compound, case, theory, remark, atoms-in-molecules (AIM) charge on W in the ground state [e], atoms-in-molecules (AIM) charge on W with the core vacancy present and its charge counted [e]
bare W(110), "surface W atom (bonded to 2 H and 10 W, and to 2 B of the adsorbate; 0.1 Å above the adsorbate-free surface's top heavy atom) beside reacted B2H6 (split into BH3 (on W), BH2 (on W) and H (on W)), coverage 0.88 per nm²", r2SCAN on r2SCAN+rVV10 geometries, other products may be lower, 0.39, -0.19